Computed values

crystal, space group, system, theory, remark, result
TiSi4TaC6, P3m1, -1.2% biaxial strain in the (10-10) plane, DFT-LDA, "doubtful: the average over energy may be far from the value at the Fermi level itself, and can even change the other way", density of states within about 0.4 eV of the Fermi level 0.174 states/eV per atom
Fe₃MoAl₂, P3m1, -, r²SCAN, -, density of states within about 0.4 eV of the Fermi level 0.615 states/eV per atom; spin polarisation near the Fermi level 17.66 %; highest zone-centre vibration of the computed cell 417.7 cm⁻¹; largest spin moment on one atom 2.703 μB; energy of mixing from Fe2Al and Mo2Al in the P-3m1 structure 125.3 meV/atom
Hf₂Pd₃PtAu₂, C222, -, r²SCAN, -, density of states within about 0.4 eV of the Fermi level 0.282 states/eV per atom; highest zone-centre vibration of the computed cell 187.0 cm⁻¹; energy of mixing from HfPd2Au and HfPt2Au in the I4/mmm structure -8.627 meV/atom
ordered Ba₀.₅Sr₀.₅Mg₂Ag₃, P6/mmm, -, rVV10, -, density of states within about 0.4 eV of the Fermi level 0.474 states/eV per atom
Ru₂Ni₄Al₃Ge₃, I4/mmm, -, HSE, -, density of states within about 0.4 eV of the Fermi level 0.264 states/eV per atom; shear modulus (Hill average) 72.51 GPa; Young's modulus (Hill average) 192.9 GPa; highest zone-centre vibration of the computed cell 344.8 cm⁻¹; Poisson's ratio (Hill average) 0.331; longitudinal speed of sound in a polycrystal 5.890 km/s
CsCl-type PdIn, -, -, HSE, -, density of states within about 0.4 eV of the Fermi level 0.314 states/eV per atom
Hf₈Ag₂CuNi, I4/mmm, -, vdW-DF-cx, -, density of states within about 0.4 eV of the Fermi level 0.592 states/eV per atom
Ga₃AlP₃N, Pmm2, -, rVV10, -, density of states within about 0.4 eV of the Fermi level 0.019 states/eV per atom
ZrNbGe, P4/nmm, -, DFT-LDA, -, density of states within about 0.4 eV of the Fermi level 0.528 states/eV per atom
ordered PtSe₁.₂Te₀.₈, P3m1, +2.25% [112̄0] uniaxial strain, HSEsol, -, density of states within about 0.4 eV of the Fermi level 0.255 states/eV per atom
GaInAsBi, P3m1, -, DFT-LDA, -, density of states within about 0.4 eV of the Fermi level 0.097 states/eV per atom
ZrTa₃Si₄Te₄, I4mm, +2.4% isotropic strain within the (001) plane, r2SCAN+D3(BJ), -, "density of states within about 0.4 eV of the Fermi level 0.359 states/eV per atom; energy relative to the unstrained cell 15.69 meV/atom; mean in-plane stress, positive in tension 4.804 GPa"